[MACE-MPA-0 (machine-learned potential)] LaVO4 (I41/a), (001) surface, 11.9 Å film: γ_surf = 0.7 J/m^2
[HSE] Y4Ag3Zn (P4/mmm), (110) surface, 12.6 Å film (remark: doubtful: it includes the strain energy of another functional's geometry): γ_surf = 1.1 J/m^2
[HSE] Ga3AlN4 (R3m), (11-20) surface, 4.7 Å film: γ_surf = 2.1 J/m^2
[rev-vdW-DF2] La2GaAl5 (Amm2), (010) surface, 13.2 Å film (remark: doubtful: it includes the strain energy of another functional's geometry): γ_surf = 1.3 J/m^2
[TM] CuAl6 (I4/mmm), (001) surface, 13.4 Å film (remark: doubtful: it includes the strain energy of another functional's geometry): γ_surf = 1.5 J/m^2
[HSE] hafnium digermanide (0001) (P6222, No. 180), 21.0 Å slab (remark: doubtful: it includes the strain energy of another functional's geometry): γ_surf = 1.8 J/m^2
[HSE] CoAg3Cu2 (P3m1), (11-20) surface, 8.2 Å film (remark: doubtful: it includes the strain energy of another functional's geometry): γ_surf = 1.0 J/m^2
[HSE] Ti2TaNb8 (1 0 0) (C2/m, No. 12), 11.6 Å slab (remark: doubtful: it includes the strain energy of another functional's geometry): γ_surf = 2.3 J/m^2
[GGA-PBEsol] Ca3InGa (0 0 1) (Cmcm, No. 63), 5.3 Å slab: γ_surf = 0.7 J/m^2
[MACE-MPA-0 (machine-learned potential)] La2Ir2Ni (1 0 0) (Immm, No. 71), 4.3 Å slab: γ_surf = 1.0 J/m^2
[r2SCAN+D3(BJ)-ATM+SOC] Th2Pd2In (P4/mbm), (100) surface, 15.6 Å film (remark: doubtful: it includes the strain energy of another functional's geometry): γ_surf = 1.8 J/m^2
[PET-OMat-S (machine-learned potential)] MnRh5In4 (P4/mmm), (110) surface, 6.7 Å film: γ_surf = 1.2 J/m^2
[GGA-PBEsol] copper germanium sulphide (1 0 0) (Imm2, No. 44), 7.5 Å slab: γ_surf = 0.4 J/m^2
[HSE] Ba2IrPdIn4 (1 1 0) (Amm2, No. 38), 9.8 Å slab (remark: doubtful: it includes the strain energy of another functional's geometry): γ_surf = 0.9 J/m^2
[TM] RbInPo (0 0 1) (Cmcm, No. 63), 13.8 Å slab (remark: doubtful: it includes the strain energy of another functional's geometry): γ_surf = 0.3 J/m^2
[GAM] ZrCuGa (0 1 0) (Pnma, No. 62), 8.3 Å slab (remark: doubtful: it includes the strain energy of another functional's geometry): γ_surf = 1.9 J/m^2
[GGA-PBEsol] Hf2NbVN4 (0 1 0) (Cm, No. 8), 6.2 Å slab: γ_surf = 2.8 J/m^2
[PET-OMat-S (machine-learned potential)] ThCd2 (10-11) (P6/mmm, No. 191), 15.9 Å slab: γ_surf = 0.8 J/m^2
[GGA-PBEsol] ScNbSi (1 0 0) (P4/nmm, No. 129), 9.6 Å slab: γ_surf = 2.2 J/m^2
[GGA-PBEsol] D022-TiNi3 (1 0 0), 5.3 Å slab: γ_surf = 2.8 J/m^2
[r2SCAN+D3(BJ)-ATM] CuAl2Se3I (Cm), (010) surface, 3.9 Å film: γ_surf = 0.5 J/m^2
[r2SCAN+SOC] Ti2W (0 1 0) (P21/m, No. 11), 6.7 Å slab (remark: doubtful: it includes the strain energy of another functional's geometry): γ_surf = 2.3 J/m^2
[SOGGA] Ta2Co6B (Fm-3m), (111) surface, 16.9 Å film (remark: doubtful: it includes the strain energy of another functional's geometry): γ_surf = 3.1 J/m^2
[GGA-PBEsol] silver monochloride (11-20) (R3m, No. 160), 4.2 Å slab: γ_surf = 0.1 J/m^2
[r2SCAN+rVV10] HfCoSi (0 1 0) (Pnma, No. 62), 5.7 Å slab: γ_surf = 2.8 J/m^2
[HSE] MgZn2N2 (10-11) (P-3m1, No. 164), 7.7 Å slab: γ_surf = 1.1 J/m^2
[HSE] K3NiO2 (1 0 0) (P42/mnm, No. 136), 6.0 Å slab (remark: doubtful: it includes the strain energy of another functional's geometry): γ_surf = 0.5 J/m^2
[GGA-PBEsol] Cr3NAs (I4/mcm), (100) surface, 7.9 Å film (remark: doubtful: the cells may be in different spin or electronic states, so their differences needn't come from the stated change): γ_surf = 2.0 J/m^2
[LDA] RuNi4Al5 (1 0 1) (P4/m, No. 83), 10.7 Å slab (remark: doubtful: it includes the strain energy of another functional's geometry): γ_surf = 2.5 J/m^2
[GGA-PBEsol] NbWMo3 (I4mm), (100) surface, 9.5 Å film: γ_surf = 3.7 J/m^2
[GGA-PBEsol] TiMo2 (P-3m1), (11-20) surface, 8.8 Å film: γ_surf = 2.7 J/m^2
[MACE-MPA-0 (machine-learned potential)] TaSn2 (0001) (P6222, No. 180), 12.3 Å slab: γ_surf = 0.9 J/m^2